PBE predicts that ordered CdSe$_{0.4}$Te$_{0.6}$ (Cm, monoclinic) has a smallest interatomic separation of 2.691 angstrom. PBEsol gives ordered SnPb$_{3}$Se$_{2.5}$S$_{1.5}$ (Pm, monoclinic) a calculated density of 7.624 g/cm3, a nearest-neighbor distance averaged over all atoms of 2.937 angstrom, an a-axis length of 8.448 angstrom, a unit cell dimension b of 4.223 angstrom, a c-axis lattice parameter of 12.04 angstrom and a β angle of the conventional unit cell of 90.00 degrees. r2SCAN predicts that sulfur replacing iodine in ordered MgBr$_{1.5}$I$_{0.5}$ (P3m1, trigonal) (dopant: S, 25%) (remark: doubtful: the moment doesn't fit the electron count, so bands are partly filled on this k-mesh) has a net magnetic moment of the simulation cell (spin only) of 0.778 Bohr magnetons and a max. atomic spin moment m$_{s}$ of 0.248 Bohr magnetons. PBE+D3(BJ) predicts that Bi$_{2}$SeSCl$_{2}$ (Pmc2$_{1}$, orthorhombic) has an average distance between Se and its 3 nearest neighbours of 2.797 angstrom.